First-principles data

Formula; System; Method; Remark; Result
amorphous InGaZnO4 of low density (5.53 g/cm³); "O atom (bonded to 1 In, 1 Ga and 1 Zn; 1.65 Å from the defect) at two interstitial H from a split H2 (charge 0; as one H on metal and a hydroxyl; the metals nearest to either H are Zn at 1.7 Å, Zn at 1.7 Å, Zn at 2.3 Å, Ga at 2.4 Å and Ga at 2.6 Å)"; LAK on r²SCAN geometries; "such values missed their lab check; a learned potential made the glass"; oxygen-17 quadrupolar coupling C_Q 4.64 MHz
amorphous ternary oxide containing indium and gallium in a mole ratio of 2 to 1; O atom (bonded to 4 In at 2.11 to 2.37 Å), defect-free quenched configuration #8; LAK on r²SCAN geometries; "such values missed their lab check; a learned potential made the glass"; oxygen-17 quadrupolar coupling C_Q 1.81 MHz
amorphous In-Ga-Zn-O (In:Ga:Zn = 2:1:1); "O atom (bonded to 1 In, 1 Ga and 2 Zn; 2.81 Å from the defect) at an O vacancy with one H 3.1 Å away (charge -1; as H on metal; the missing O was bonded to 1 Ga and 2 Zn; the metals nearest to the vacant site are Zn at 1.6 Å, Ga at 1.6 Å, Zn at 2.2 Å, Zn at 2.6 Å and In at 3.3 Å)"; r²SCAN; "such values missed their lab check; a learned potential made the glass; the structure isn't a minimum in HSE06; it may ionize in a larger cell; metals trap two of the electrons, and in HSE06 such forms are almost never as stable as charge +1"; "oxygen-17 quadrupolar coupling C_Q 3.94 MHz; EFG tensor asymmetry 0.65"
amorphous In-Ga-Zn-O (In:Ga:Zn = 2:1:3); "O atom (bonded to 2 In and 2 Ga; 3.49 Å from the defect) at an O vacancy holding one H (charge -1; as H on metal; the missing O was bonded to 2 In, 1 Ga and 1 Zn; nearest metals In at 1.8 Å, In at 2.2 Å, Ga at 2.4 Å, Zn at 2.8 Å and Zn at 3.4 Å)"; HSE06 on r²SCAN geometries; "such values missed their lab check; a learned potential made the glass; it may ionize in a larger cell; metals trap two of the electrons, and in HSE06 such forms are almost never as stable as charge +1; includes a lasting rearrangement of the glass"; oxygen-17 quadrupolar coupling C_Q -1.57 MHz